Simulation summary

* HfSn$_2$S$_3$Se$_3$ in R3, rhombohedral, free-standing 2D crystal, thickness 1 layer: optPBE-vdW (remark: doubtful) electron affinity 5.7 eV
* IrGe$_2$ (110) in Fm$\bar{3}$m, cubic, slab thickness = 4.2 Å: DFT (PBEsol) surface energy γ 1.2 J/m²